Simulation summary

rev-vdW-DF2//r²SCAN+rVV10 run on (101) face of α-cristobalite (SiO2) bearing 4.9 silicon–hydrogen bonds per square nanometer, reaction Si-H* + HfCp(NMe2)3 → Si-NMe2* + HfH(C5H5)(NMe2)2 (HfCp(NMe2)3 = (cyclopentadienyl)tris(dimethylamido)hafnium), simulation cell cross-section 1.63 nm² (remark: not checked against measurements) finished: ΔEr for forming the adsorbed products from the non-interacting reactants = 0.18 eV, net reaction energy with reactants and products at infinite separation = 0.16 eV, desorption energy E_des of the gas-phase product = -0.02 eV
r²SCAN+rVV10 run on clean TiN(100) surface, reaction Mo(cht)(CO)3 → C10H7MoO3* + H* (by C-H scission, on the surface's metal atoms; Mo(cht)(CO)3 = tricarbonyl(cycloheptatriene)molybdenum) at a full inhibitor layer of 3-hexyne (bound by hexyne → C6H9* + ½ H2; 2.8 per nm²), simulation cell cross-section 1.78 nm² (remark: not checked against measurements; a product has no bond to the surface, and might desorb) finished: ΔEr for forming the adsorbed products from the non-interacting reactants = 0.41 eV
r²SCAN+rVV10 run on Mo(110) surface covered by half a monolayer of oxygen on triply coordinated sites in a (2×1) pattern, reaction [C4H9S]* + Ru(tmm)(CO)3 → [C4H9S]Ru(tmm)(CO)2* + CO (Ru(tmm)(CO)3 = tricarbonyl(trimethylenemethane)ruthenium) at a full inhibitor layer of butanethiol (bound by BuSH → C4H9S* + ½ H2; 5.0 per nm²), less one molecule per cell,, simulation cell cross-section 1.82 nm² (remark: not checked against measurements; the reference layer relaxed to a lower form) finished: ΔEr for forming the adsorbed products from the non-interacting reactants = 1.29 eV, net reaction energy with reactants and products at infinite separation = 1.25 eV
optB88-vdW//r²SCAN+rVV10 run on amorphous MoO3 with 4.1 OH per nm² (a model of molybdenum's native oxide), reaction MoCl5 → MoCl4* + Cl* at a full inhibitor layer of pyridine (bound by pyridine → C5H4N* + H*; 2.0 per nm²), less one molecule per cell,, 1.46 nm² cell (remark: not checked against measurements; in the adsorbed product the ligand only bridges to the surface; one patch of a glass that a learned potential made) finished: ΔEr for forming the adsorbed products from the non-interacting reactants = -1.56 eV
r²SCAN+rVV10 run on Si0.5Ge0.5(100)-(2×1), with one Cl on each dimer atom, reaction Cl* + Si3H8 → H* + SiH(SiH3)2Cl, 1.22 nm² cell (remark: not checked against measurements; one random arrangement of the alloy) finished: ΔEr for forming the adsorbed products from the non-interacting reactants = -0.57 eV, net reaction energy with reactants and products at infinite separation = -0.20 eV, desorption energy E_des of the gas-phase product = 0.37 eV
rev-vdW-DF2//r²SCAN+rVV10 run on native oxide of Co metal (wurtzite CoO(0001) model, 5.7 bridging OH groups per nm²), reaction O-[C3H9Si]* + Ru(EtCp)2 → O-Ru(EtCp)* + [C3H9Si]EtCp (Ru(EtCp)2 = bis(ethylcyclopentadienyl)ruthenium) at a full inhibitor layer of (dimethylamino)trimethylsilane (bound by SiMe3(NMe2) + H* → SiC3H9* + C2H7N; 2.8 per nm²), less one molecule per cell,, simulation cell cross-section 1.40 nm² (remark: not checked against measurements; this method nearly closes the oxide's gap) finished: ΔEr for forming the adsorbed products from the non-interacting reactants = 2.27 eV, net reaction energy with reactants and products at infinite separation = 2.57 eV
rev-vdW-DF2//r²SCAN+rVV10 run on bare β-Mo2N(001), reaction MoCl5 → MoCl4* + Cl*, simulation cell cross-section 1.44 nm² (remark: not checked against measurements; its electronic state is in doubt; r2SCAN+rVV10's magnetism here may be an artefact; the slab has a lower form) finished: annealed-surface reaction energy, separated reactants to adsorbed products = -6.90 eV
HSE06-D3(BJ)//r²SCAN+rVV10 run on OH-terminated monoclinic HfO2(-111) (2.3 terminal and 2.3 bridging OH nm⁻²), reaction O-H* + HfCl4 → O-HfCl3* + HCl at a full inhibitor layer of (dimethylamino)trimethylsilane (bound by SiMe3(NMe2) + H* → SiC3H9* + C2H7N; 3.1 per nm²), less one molecule per cell,, simulation cell cross-section 1.31 nm² (remark: not checked against measurements; the reference layer relaxed to a lower form) finished: net reaction energy with reactants and products at infinite separation = -1.78 eV
ωB97M-V//r²SCAN+rVV10 run on (2×1)-reconstructed Si(100) with each dimer capped by one OH and one H (OH groups all on the same side of the row), reaction Si-H* + Ru(tmm)(CO)3 → Si-Ru(CO)3(tmm·H)* (Ru(tmm)(CO)3 = tricarbonyl(trimethylenemethane)ruthenium), simulation cell cross-section 1.18 nm² (remark: not checked against measurements) finished: ΔEr for forming the adsorbed products from the non-interacting reactants = -0.90 eV
r²SCAN+rVV10 run on clean (110) surface of tungsten, reaction Hf(NMe2)4 → C8H23HfN4* + H* (by C-H scission; Hf(NMe2)4 = tetrakis(dimethylamido)hafnium) at a full inhibitor layer of imidazole (bound by imidazole → C3H3N2* + ½ H2; 6.1 per nm²), less one molecule per cell,, simulation cell cross-section 1.48 nm² (remark: not checked against measurements; a product has no bond to the surface, and might desorb; the inhibitors move aside, over an unknown barrier) finished: ΔEr for forming the adsorbed products from the non-interacting reactants = -0.29 eV
optB88-vdW//r²SCAN+rVV10 run on native oxide of tungsten, modeled as amorphous WO3 with 4.1 OH per nm², reaction O-H* + MoCl5 → O-MoCl4* + HCl at a full inhibitor layer of ethanol (bound by EtOH + OH* → C2H5O* + H2O; 3.4 per nm²), less one molecule per cell,, simulation cell cross-section 1.46 nm² (remark: not checked against measurements; one patch of a glass that a learned potential made) finished: net reaction energy with reactants and products at infinite separation = 0.51 eV
r²SCAN+rVV10 run on bare NiSi(010), in the setting Pnma, whose b is the shortest axis, reaction Hf(NEtMe)4 → Hf(NEtMe)3* + NEtMe* (with further changes of bonds; Hf(NEtMe)4 = tetrakis(ethylmethylamido)hafnium), 2.26 nm² cell (remark: not checked against measurements; other bonds change too; the slab has a lower form) finished: annealed-surface reaction energy, separated reactants to adsorbed products = -2.29 eV
r²SCAN+rVV10 run on bare Ru(0001), reaction NiCp2 → Ni(C5H5)* + C5H5* (NiCp2 = bis(cyclopentadienyl)nickel) at a full inhibitor layer of aniline (bound by aniline → C6H6N* + ½ H2; 1.9 per nm²), less one molecule per cell,, 1.57 nm² cell (remark: not checked against measurements) finished: ΔEr for forming the adsorbed products from the non-interacting reactants = -4.09 eV
optB88-vdW//r²SCAN+rVV10 run on disordered RuO2 layer on Ru(0001), with 3.8 OH per nm² (a model of ruthenium's native oxide), reaction Ru(EtCp)2 → C14H17Ru* + H* (by C-H scission; Ru(EtCp)2 = bis(ethylcyclopentadienyl)ruthenium) at a full inhibitor layer of butanethiol (bound by BuSH + OH* → C4H9S* + H2O; 3.8 per nm²), less one molecule per cell,, 1.57 nm² cell (remark: not checked against measurements; its electronic state is in doubt; one patch of a glass that a learned potential made; the reference layer relaxed to a lower form) finished: ΔEr for forming the adsorbed products from the non-interacting reactants = 0.89 eV
r²SCAN+rVV10 run on hydroxylated (0001) surface of hexagonal La2O3 with 10.0 OH groups per nm², reaction O-H* + Hf(NMe2)4 → O-Hf(NMe2)3* + HNMe2 (Hf(NMe2)4 = tetrakis(dimethylamido)hafnium), simulation cell cross-section 1.20 nm² (remark: not checked against measurements; other bonds change too; the slab has a lower form; the surface has many forms, and lower ones may exist) finished: ΔEr for forming the adsorbed products from the non-interacting reactants = -2.34 eV, net reaction energy with reactants and products at infinite separation = -2.01 eV, desorption energy E_des of the gas-phase product = 0.33 eV
r²SCAN+rVV10 run on hydroxylated wurtzite ZnO(0001), with 5.6 bridging OH per nm², reaction O-H* + HfCl4 → O-HfCl3* + HCl at a full inhibitor layer of (dimethylamino)trimethylsilane (bound by SiMe3(NMe2) + H* → SiC3H9* + C2H7N; 2.8 per nm²), 1.44 nm² cell (remark: not checked against measurements; a surface atom is drawn up, over an unknown barrier; other bonds change too; the polar slab has an unscreened field) finished: net reaction energy with reactants and products at infinite separation = -0.86 eV